Computed values

According to AM05, L10 iron palladium(110) (#123) (5.7 Å film) has a magnetization M of 1.73 Bohr magnetons per atom.